Calculated properties

| Formula | Space group | Functional | Bulk modulus K [GPa] |
|---|---|---|---|
| Cu3 In2 Pd3 | Pmmm | DFT-r2SCAN | 147 |
| As2 Eu1 In2 | P63/mmc | r2SCAN+rVV10 | 54 |
| Cu1 O8 W2 Zn1 | P1 | DFT-r2SCAN | 124 |
| Ti4In2CN | P-3m1 | DFT-r2SCAN | 144 |
| Ge1 O6 Sr2 Ti1 | Fm-3m | DFT-r2SCAN | 194 |
| Pd4 Pt1 Zn5 | P4/mmm | DFT-r2SCAN | 168 |
| C1 Sn2 Ti4 | I4/mmm | DFT-r2SCAN | 119 |
| Nd7 Pt3 | P63mc | DFT-r2SCAN | 56 |
| 3R-molybdenum sulfide selenide | - | r2SCAN+rVV10 | 54 |
| Ag2BeSiS4 | I-4 | DFT-r2SCAN | 74 |
| Ga3 Sc2 Sn3 | Pmmm | DFT-r2SCAN | 72 |
| Ag1 Sb1 Sr1 | P-62m | r2SCAN+rVV10 | 52 |